Simulation summary

Task: estimate the r²SCAN result for Ga<sub>8</sub>AuMg<sub>2</sub> (space group #123).
Answer: unscreened plasma energy of free electrons 7.58 eV, least unscreened plasma energy over polarisations 6.87 eV, lowest plasmon 13.86 eV, plasmonic quality −ε1/ε2 at 633 nm 1.2, sunlight absorbed by an opaque piece 16 % and daylight through a 10 nm film 11 %

Q: What does r²SCAN give for AlZn<sub>2</sub>Rh<sub>4</sub>Mg (space group #123)?
A: The unscreened plasma energy of free electrons is 6.48 eV, the least unscreened plasma energy over polarisations is 6.43 eV, the plasmonic quality −ε1/ε2 at 633 nm is 0.12, the sunlight absorbed by an opaque piece is 37 %, the daylight through a 10 nm film is 31 % and the mean interband ε2 from 800 to 2500 nm is 17.

Task: estimate the r²SCAN result for Sn<sub>4</sub>Pt<sub>3</sub>IrBa<sub>2</sub> (space group #115).
Answer: unscreened plasma energy of free electrons 4.08 eV, least unscreened plasma energy over polarisations 2.48 eV, lowest plasmon 11.86 eV, plasmonic quality −ε1/ε2 at 633 nm 0.60, sunlight absorbed by an opaque piece 40 % and daylight through a 10 nm film 37 %

Q: What does r²SCAN give for HfMnAl2 (space group P4/mmm)?
A: The unscreened plasma energy of free electrons is 3.43 eV, the lowest plasmon is 16.67 eV, the plasmonic quality −ε1/ε2 at 633 nm is 0.07, the sunlight absorbed by an opaque piece is 42 %, the daylight through a 10 nm film is 26 % and the mean interband ε2 from 800 to 2500 nm is 43.

Q: What does r²SCAN give for In<sub>2</sub>Ag<sub>9</sub>Mg (space group #123)?
A: The unscreened plasma energy of free electrons is 7.34 eV, the least unscreened plasma energy over polarisations is 6.41 eV, the plasmonic quality −ε1/ε2 at 633 nm is 3.2, the sunlight absorbed by an opaque piece is 16 %, the daylight through a 10 nm film is 45 % and the width of hyperbolic range is 0.00 eV.

Task: estimate the r²SCAN result for Y6PdSe3S2 (space group C2/m).
Answer: unscreened plasma energy of free electrons 2.60 eV, least unscreened plasma energy over polarisations 1.97 eV, lowest plasmon 16.56 eV, plasmonic quality −ε1/ε2 at 633 nm 0.71, sunlight absorbed by an opaque piece 47 % and daylight through a 10 nm film 61 %

Q: What does r²SCAN give for Pt<sub>12</sub>NbTi<sub>3</sub> (space group #123)?
A: The unscreened plasma energy of free electrons is 2.67 eV, the least unscreened plasma energy over polarisations is 2.20 eV, the sunlight absorbed by an opaque piece is 41 %, the daylight through a 10 nm film is 10 %, the width of hyperbolic range is 0.00 eV and the mean interband ε2 from 800 to 2500 nm is 30.

Task: estimate the r²SCAN result for BiPd<sub>3</sub> (space group #139).
Answer: unscreened plasma energy of free electrons 4.87 eV, least unscreened plasma energy over polarisations 4.28 eV, lowest plasmon 6.46 eV, plasmonic quality −ε1/ε2 at 633 nm 0.17, sunlight absorbed by an opaque piece 37 % and daylight through a 10 nm film 22 %